Calculated properties

compound, symmetry, system, functional, result
tetragonal B₂NP, "P4̄m2, #115", -, PET-OMat-S (machine-learned potential), minimum optical phonon frequency ω_min at the Γ point (imaginary modes negative) 402.5 cm⁻¹; directionally averaged lattice thermal conductivity κL at 300 K 94.50 W/mK; phonon thermal conductivity perpendicular to the c-axis at 300 K 98.90 W/mK; lattice thermal conductivity parallel to c (300 K) 85.69 W/mK; average lattice thermal conductivity of the isotopically pure crystal at 300 K 99.54 W/mK
trigonal GeBi₄Te₇, "P3̄m1, #164", uniaxial [112̄0] strain of -2.4%, GFN1-xTB (tight binding), minimum optical phonon frequency ω_min at the Γ point (imaginary modes negative) -151.0 cm⁻¹
tetragonal In₂Ru₃W, "P4/mmm, #123", -, HSE06 hybrid DFT, minimum optical phonon frequency ω_min at the Γ point (imaginary modes negative) 85.08 cm⁻¹
cubic MoMgSrCaO₆, "F4̄3m, #216", -, DFT-LDA, minimum optical phonon frequency ω_min at the Γ point (imaginary modes negative) -192.2 cm⁻¹